## MoP in P-6m2, N at a vacancy trap on the P sublattice
r²SCAN results
remark: not checked against measurements
log₁₀(N_vac/N_host) for a trapped N fraction of 0.5 at T = 100 °C: -49.0
log₁₀(N_vac/N_host) for a trapped N fraction of 0.5 at T = 400 °C: -27.6
log₁₀(N_vac/N_host) for a trapped N fraction of 0.5 at T = 800 °C: -17.7

## Ni2Al3 in P-3m1, N at a vacancy trap on the Al sublattice, energetically preferred site on the Al sublattice
r²SCAN results
remark: not checked against measurements; the lowest interstitial has a host atom off its site, which may take a high barrier to reach; in the undisturbed crystal it would dissolve less, bind to vacancies more strongly and perhaps move faster; includes the vacancy's move to another kind of site
log₁₀(N_vac/N_host) for a trapped N fraction of 0.5 at T = 100 °C: -11.9
log₁₀(N_vac/N_host) for a trapped N fraction of 0.5 at T = 400 °C: -6.4
log₁₀(N_vac/N_host) for a trapped N fraction of 0.5 at T = 800 °C: -3.9

## HfB2 in P6/mmm, N at a vacancy trap on the Hf sublattice
r2SCAN+rVV10 on rescaled r2SCAN geometries results
remark: not checked against measurements
log₁₀(N_vac/N_host) for a trapped N fraction of 0.5 at T = 100 °C: -15.9
log₁₀(N_vac/N_host) for a trapped N fraction of 0.5 at T = 400 °C: -9.2
log₁₀(N_vac/N_host) for a trapped N fraction of 0.5 at T = 800 °C: -6.1